First-principles data

transition-state theory on rev-vdW-DF2//r2SCAN+rVV10 predicts that the reaction O-H* + RuCpEt(CO)2 → O-RuEt(CO)2* + CpH (RuCpEt(CO)2 = dicarbonyl(cyclopentadienyl)(ethyl)ruthenium) at a full inhibitor layer of bis(dimethylamino)dimethylsilane (bound by SiMe2(NMe2)2 + H* → SiC4H12N* + C2H7N; 0.7 per nm²) on SiOCH, modeled as methylated amorphous SiO2 with 2.8 Si-CH3 and 1.4 OH per nm² (A = 1.45 nm², P = 10 Pa) (remark: not checked against measurements; one patch of a glass that a learned potential made; the slab may have a lower form; with estimated vibrations) has an Arrhenius activation energy referenced to the adsorbed state at 250 °C of 1.66 eV, a log k (base 10, k in s⁻¹) for the surface reaction from the adsorbed state at 250 °C of -3.6, a log10 k_r (reverse reaction, k_r in s⁻¹) at 250 °C of 11.2, an Arrhenius activation energy for desorption of the gaseous product at 250 °C of 0.64 eV, a base-10 logarithm of the product desorption rate constant in s⁻¹ at 250 °C of 11.4 and a log10 of the reaction probability at 250 °C of -17.1.